{"formula": "AlOF", "sg": "#62", "xc": "r2SCAN+rVV10", "calculated density [g cm⁻³]": 3.43, "ΔE vs. competing phases [meV/atom]": 83, "atomisation energy per atom [eV per atom]": 6.02}
{"formula": "Sc₂NiS", "sg": "#63", "xc": "r2SCAN+rVV10", "calculated density [g cm⁻³]": 4.41, "ΔE vs. competing phases [meV/atom]": 27, "atomisation energy per atom [eV per atom]": 5.39, "total DOS at the Fermi energy [per eV per atom]": 0.78}
{"formula": "MgNb3N4", "sg": "Cmmm", "xc": "r2SCAN", "calculated density [g cm⁻³]": 7.12, "ΔE vs. competing phases [meV/atom]": 153, "atomisation energy per atom [eV per atom]": 6.24, "total DOS at the Fermi energy [per eV per atom]": 0.32}
{"formula": "VMo", "sg": "#65", "xc": "r2SCAN", "calculated density [g cm⁻³]": 8.47, "ΔE vs. competing phases [meV/atom]": 27, "atomisation energy per atom [eV per atom]": 5.25, "total DOS at the Fermi energy [per eV per atom]": 0.82}